First-principles data

With RPBE + dilute-defect thermodynamics, we obtain for a silicon self-interstitial (Si_i) in CoSi2 (cobalt disilicide) (space group Fm-3m) (with one Co atom displaced off-site) (remark: not checked against measurements) an effective formation energy at low temperature (stoichiometric crystal) of 1.24 eV.
Calculations on off-center Al_La in Al2La (space group Fd-3m) with r2SCAN + dilute-defect thermodynamics (remark: not checked against measurements) yield an effective formation energy at low temperature (stoichiometric crystal) of 1.78 eV.
With r2SCAN + dilute-defect thermodynamics, we obtain for aluminum on the zirconium site (Al_Zr) in AlZr (space group Cmcm) (remark: not checked against measurements) an effective formation energy at low temperature (stoichiometric crystal) of 1.34 eV.